DFT results

According to rev-vdW-DF2, the band of the bend of OH bonded to Si (mixed with the motion of the slab's own bonds; Si-O stretch of OH bonded to Si; the higher in wavenumber of 2 such; 3 modes per cell) at the reacting site before the step O-H* + Mo(NtBu)2(NMe2)2 → O-Mo(NtBu)2(NMe2)* + HNMe2 on α-cristobalite SiO2(101) with 4.9 single silanols per nm² (1.6 nm² cell) (remark: not checked against measurements) has an IIR per cell (E ⊥ surface) of 27 km/mol.
At the r²SCAN level, a Zn atom (neighbours O at 1.97, 2.00 and 2.03 Å; H at 1.66 Å; nearest metal Zn at 2.80 Å; 1.66 Å from the defect) at interstitial H (charge -1; as H on metal; nearest metals Zn at 1.7 Å, Zn at 1.8 Å, Ga at 3.3 Å, In at 3.5 Å and In at 3.6 Å) in a-InGaZnO4 (low density, 5.24 g/cc) (remark: such values missed their lab check; a learned potential made the glass; usually not the lowest form at this charge; includes a lasting rearrangement of the glass) shows a ⁶⁷Zn C_Q of -12.9 MHz and an EFG tensor asymmetry of 0.24.
At the rev-vdW-DF2 level, CH2OH* → HCHO* + H* on Ru(10-15) (remark: not checked against measurements) shows a ΔE of reaction with adsorbates at infinite separation of -0.48 eV.
At the rev-vdW-DF2 level, the band of the Hf-O stretch of OH bonded to Hf (mixed with the motion of the slab's own bonds; one mode per cell) at the reacting site before the step O-H* + ZnEt2 → O-ZnEt* + C2H6 on hydroxylated m-HfO2(-111) with 2.3 terminal and 2.3 bridging OH groups per nm² (cell covering 1.3 square nanometres) (remark: not checked against measurements; less sure, as it couples to atoms that were held) shows an IIR per cell (E ⊥ surface) of 21 km/mol.
At the DD-RSH-CAM level, Zn at an interstitial site in t-zirconium dioxide shows a nearest-neighbour Zn–O distance, charge state +2 of 1.97 Å and a nearest-neighbour Zn–O distance, charge state 0 of 1.97 Å.
According to r2SCAN molecular dynamics, the recoil ejection of Br from the surface of Si(100)-(2×1), with one H on each dimer atom, then modified (H replaced by Br: 1.7 per nm²) (kick along the outward normal to the Br atom, which has 1 Br-Si bond to the surface and is outermost, 1.18 nm² cell at 0 K, one trajectory after a recoil of 4.947 eV) has a magnetisation integrated within the Br's atomic spheres at t = 16.19 fs of 0.00 μ_B, a magnetisation integrated within the Br's atomic spheres at t = 33.79 fs of 0.00 μ_B, a magnetisation integrated within the Br's atomic spheres at t = 53.59 fs of 0.00 μ_B, a magnetisation integrated within the Br's atomic spheres at t = 77.79 fs of 0.00 μ_B and a magnetisation integrated within the Br's atomic spheres at t = 110.79 fs of 0.42 μ_B.